First-principles data

We ran transition-state theory on r2SCAN+rVV10 on the reaction N-Ti(NMe2)3* + NH3 → N-Ti(NH2)(NMe2)2* + HNMe2 (co-reactant's ligand exchange; following N-H* + Ti(NMe2)4 → N-Ti(NMe2)3* + HNMe2; the grafted Ti is bonded to one NH of the surface) on β-Si<sub>3</sub>N<sub>4</sub>(0001) with mixed NH<sub>2</sub> (6.0 per nm²) and NH (6.0 per nm²) termination (surface cell area 1.50 nm²) (remark: this method missed its lab check on barriers) and found that its log10 of the rate constant in s⁻¹ from the adsorbed state at 300 °C is 7.0 and its log10 of the rate constant in s⁻¹ from the adsorbed state at 400 °C is 8.0.

We ran HSE06 on r2SCAN geometries on a Zn atom (bonded to 4 O; 3.71 Å from the defect) at an O vacancy (charge 0; the missing O was bonded to 2 In and 1 Zn; nearest metals In at 1.6 Å, In at 1.9 Å, Zn at 3.4 Å, Zn at 3.4 Å and Zn at 3.5 Å) in low-density non-crystalline InGaZnO<sub>4</sub> (mass density 5.53 g/cm³) (remark: such values missed their lab check; a learned potential made the glass; the sign means little, as η is near 1) and found that its ⁶⁷Zn C_Q is -17.8 MHz.

We ran r2SCAN+rVV10 on the reaction Zr* + 4 F* + 4 Sn(acac)2(g) → Zr vacancy + Zr(acac)4(g) + 4 SnF(acac)(g) at a top Zr atom (originally bonded to 6 F) on β-ZrF<sub>4</sub>(100) surface (surface unit cell of 1.54 nm²) (remark: this method missed its lab check on which materials etch) and found that its overall energy of reaction per atom etched is 2.61 eV.

When an O atom (bonded to 3 Ga at 1.83 to 1.91 Å) in amorphous form of Ga<sub>2</sub>O<sub>3</sub> (defect-free, melt-quenched sample 4) is calculated with r²SCAN (remark: such values missed their lab check; a learned potential made the glass), the ¹⁷O quadrupolar coupling constant C_Q is 5.24 MHz and the quadrupolar asymmetry parameter η<sub>Q</sub> is 0.46.